Compound  Symmetry  Case  Functional  Remark  Result
Hf2MnNi  Immm  -  PBEsol  -  density of states within about 0.4 eV of the Fermi level 0.785 states/eV per atom; highest zone-centre vibration of the computed cell 220.9 cm⁻¹
WO2  I4/mmm  -  rVV10  -  density of states within about 0.4 eV of the Fermi level 1.343 states/eV per atom; highest zone-centre vibration of the computed cell 526.5 cm⁻¹
Bi8PdRh3  C2/m  -  r²SCAN  doubtful  density of states within about 0.4 eV of the Fermi level 0.394 states/eV per atom
Ca2PtGaO6  R-3  -  PBEsol  -  density of states within about 0.4 eV of the Fermi level 0.459 states/eV per atom; shear modulus (Hill average) 41.24 GPa; Young's modulus (Hill average) 114.6 GPa; highest zone-centre vibration of the computed cell 721.2 cm⁻¹; Poisson's ratio (Hill average) 0.389; longitudinal speed of sound in a polycrystal 5.892 km/s
NiPd2Sn  P4/mmm  -  SOGGA11  -  density of states within about 0.4 eV of the Fermi level 0.755 states/eV per atom; energy of mixing from Pd3Sn and Ni3Sn in the Pm-3m structure 7.402 meV/atom
LaLuAg2Cu2Zn6  Imm2  biaxially strained by +0.8% in the (010) plane  r²SCAN+SOC  -  density of states within about 0.4 eV of the Fermi level 0.456 states/eV per atom
Hf3V3C2N4  P3m1  lattice fixed to that of Ti3V3C2N4  r²SCAN  -  density of states within about 0.4 eV of the Fermi level 0.399 states/eV per atom
CdMnSn  P4/nmm  -  optB86b-vdW  not the ground state  density of states within about 0.4 eV of the Fermi level 0.733 states/eV per atom; largest spin moment on one atom 3.326 μB
YCuO3  R-3c  -  LDA (VWN)  -  density of states within about 0.4 eV of the Fermi level 0.276 states/eV per atom
Lu2MnNi3Ge4  C222  -  PBEsol  -  density of states within about 0.4 eV of the Fermi level 0.626 states/eV per atom; shear modulus (Hill average) 62.27 GPa; Young's modulus (Hill average) 162.6 GPa; highest zone-centre vibration of the computed cell 340.5 cm⁻¹; energy of mixing from LuMn2Ge2 and LuNi2Ge2 in the I4/mmm structure 16.40 meV/atom; Poisson's ratio (Hill average) 0.306
Ta2Sn2S7Se  P3m1  -  r²SCAN+SOC  -  density of states within about 0.4 eV of the Fermi level 0.303 states/eV per atom
Co3AlGa2  P-3m1  -  PBEsol  -  density of states within about 0.4 eV of the Fermi level 0.587 states/eV per atom; shear modulus (Hill average) 91.09 GPa; Young's modulus (Hill average) 237.2 GPa; highest zone-centre vibration of the computed cell 346.0 cm⁻¹; energy of mixing from CoAl and CoGa in the Pm-3m structure -2.820 meV/atom; Poisson's ratio (Hill average) 0.302
MgHgIrCu3  R3m  -  r²SCAN  -  density of states within about 0.4 eV of the Fermi level 0.402 states/eV per atom; highest zone-centre vibration of the computed cell 311.5 cm⁻¹; energy of mixing from Mg2IrCu3 and Hg2IrCu3 in the R-3m structure -35.23 meV/atom
Fe2AlSi  Fm-3m  -  HSE06  -  density of states within about 0.4 eV of the Fermi level 0.326 states/eV per atom; highest zone-centre vibration of the computed cell 407.1 cm⁻¹
Y2AgF8  C2/m  -  HSE12  -  density of states within about 0.4 eV of the Fermi level 0.208 states/eV per atom
Ga5AlN4As2  P3m1  -  PBEsol  -  density of states within about 0.4 eV of the Fermi level 0.234 states/eV per atom